Computed values

Within r2SCAN+rVV10, a freestanding AlN thin film with (10-10) orientation and 3 cation layers derived from the wurtzite structure (P63mc) (bare) (remark: not checked against measurements; it may have no barrier to the lower form; only metastable) is found to have a mean bond length in cation layer 1 (counted from the surface, mean of both faces) of 1.838 Å and a mean bond length in cation layer 2 (counted from the surface, mean of both faces) of 1.886 Å.